α-cristobalite SiO₂(101) surface with 4.9 single silanol groups/nm², reaction O-SiMe2(OMe)* + H2O → O-SiMe2(OH)* + MeOH (co-reactant's ligand exchange; following O-H* + SiMe2(OMe)2 → O-SiMe2(OMe)* + MeOH; the grafted Si is bonded to one O of the surface), 1.63 nm² cell / transition-state theory on RPBE//r²SCAN+rVV10 (remark: r2SCAN+rVV10 missed its lab check on barriers; a higher saddle may lie on the way) / log10 of the rate of crossing the barrier in s⁻¹ (from the gas at 1 Torr, per free site, 100 °C): -14.9 / log10 of the rate of crossing the barrier in s⁻¹ (from the gas at 1 Torr, per free site, 200 °C): -11.6 / log10 of the rate of crossing the barrier in s⁻¹ (from the gas at 1 Torr, per free site, 300 °C): -9.4 / log10 of the rate of crossing the barrier in s⁻¹ (from the gas at 1 Torr, per free site, 400 °C): -7.8 / log10 of the rate constant of crossing the barrier in s⁻¹ (from the adsorbed state, 100 °C): -8.9 / log10 of the rate constant of crossing the barrier in s⁻¹ (from the adsorbed state, 200 °C): -4.5
Cl-terminated Si(100)-(2×1), one Cl per dimer atom, etch step (*O)2(*SiCl)SiCl + Cl(g) → (*O)2SiCl2 + *SiCl• (Cl• breaking the Si-Si dimer bond; O inserted in two of its back bonds), 1.18 nm² cell / transition-state theory on HSE06-D3(BJ)//r²SCAN+rVV10 with a CCSD(T) cluster correction (remark: this method missed its lab check on barriers; a lower path may exist; its electronic state is in doubt; semilocal DFT tends to lower or remove radicals' barriers; without the halogen atom's spin-orbit coupling) / log10 of the rate of crossing the barrier in s⁻¹ (from the gas at 1 Torr, per free site, 25 °C): -6.0 / log10 of the rate of crossing the barrier in s⁻¹ (from the gas at 1 Torr, per free site, 250 °C): -1.5 / log10 of the rate of crossing the barrier in s⁻¹ (from the gas at 1 Torr, per free site, 600 °C): 0.9